DFT results

Task: estimate the r²SCAN+U result for BiMg<sub>30</sub>VO<sub>32</sub> [#123].
Answer: electrons per atom (filled shells, Bi 6s) 1.8, band centre from the valence band top (filled shells, Bi 6s) -11.47 eV, electrons per atom (filled shells, Bi 6p) 2.0, band centre from the valence band top (filled shells, Bi 6p) -6.35 eV, electrons per atom (filled shells, V 3d) 3.6 and band centre from the valence band top (filled shells, V 3d) -3.14 eV

Task: estimate the r²SCAN+U result for Ca<sub>3</sub>Fe<sub>2</sub>Ge<sub>3</sub>O<sub>12</sub> [#230].
Answer: electrons per atom (filled shells, Fe 3d) 5.6, band centre from the valence band top (filled shells, Fe 3d) -5.47 eV, electrons per atom (filled shells, Ge 4s) 0.5, band centre from the valence band top (filled shells, Ge 4s) -7.05 eV, electrons per atom (filled shells, Ge 4p) 1.0 and band centre from the valence band top (filled shells, Ge 4p) -3.96 eV

Task: estimate the r²SCAN+rVV10 result for AlCr<sub>2</sub>Te<sub>4</sub> [#227].
Answer: field gradient's asymmetry (Te) 0.00

Q: What does r²SCAN+rVV10 shifted to the HSE06 gap give for TlMgBr<sub>2</sub>Cl [#123]?
A: The onset of direct absorption at 1 per μm is 4.54 eV, the calculated onset above band gap is 0.17 eV, the onset of direct absorption at 10 per μm is 5.15 eV, the direct absorption at 589 nm is 0.00 per μm and the efficiency of an ideal solar cell 0.5 μm thick by direct absorption is 0.0 %.

Task: estimate the r²SCAN+U result for K<sub>2</sub>MoCl<sub>2</sub>F<sub>4</sub> [#12].
Answer: quadrupole coupling size (Mo) 3.70 MHz, highest NQR line (Mo) 1.08 MHz, field gradient Vzz (Cl) 11.8 ×10²¹ V/m², field gradient's asymmetry (Cl) 0.11, quadrupole coupling size (Cl) 23.3 MHz and highest NQR line (Cl) 11.7 MHz

Q: What does r2SCAN give for TiAl<sub>14</sub> [#136]?
A: The unscreened plasma energy of free electrons is 5.13 eV, the least unscreened plasma energy over polarisations is 4.31 eV, the lowest plasmon is 16.07 eV, the plasmonic quality −ε1/ε2 at 633 nm is 0.87, the sunlight absorbed by an opaque piece is 19 % and the daylight through a 10 nm film is 8 %.

Q: What does r2SCAN give for MoSi2-type Zr<sub>2</sub>Pd?
A: The electrons per atom (filled shells, Zr 4d) is 3.0, the band centre from the Fermi level (filled shells, Zr 4d) is -1.72 eV, the electrons per atom (filled shells, Pd 4d) is 9.2 and the band centre from the Fermi level (filled shells, Pd 4d) is -3.83 eV.

Q: What does r2SCAN give for Pd<sub>2</sub>Pt<sub>2</sub>Zn [#71]?
A: The plasma frequency is 4.75 eV, the rms Fermi velocity is 3.51 ×10⁵ m/s, the resistivity times mean free path is 9.90 ×10⁻¹⁶ Ω m², the lowest plasma frequency is 2.83 eV, the highest plasma frequency is 6.38 eV and the resistivity times mean free path along best axis is 5.55 ×10⁻¹⁶ Ω m².

Task: estimate the r2SCAN result for Fe3Zn5 [Cmmm].
Answer: mean Bader charge (Fe) 0.09 e and mean Bader charge (Zn) -0.05 e

Q: What does r2SCAN give for LaMg6Sn2 [P4/mmm]?
A: The mean Bader basin volume (La) is 26.5 Å³, the mean Bader basin volume (Mg) is 17.8 Å³ and the mean Bader basin volume (Sn) is 45.5 Å³.

Q: What does r2SCAN give for La5Ge3C [P63/mcm]?
A: The resistivity times mean free path along worst axis is 67.7 ×10⁻¹⁶ Ω m².

Task: estimate the r2SCAN result for RuRh<sub>6</sub>Zn [#123].
Answer: width of hyperbolic range 0.00 eV and mean interband ε2 from 800 to 2500 nm 101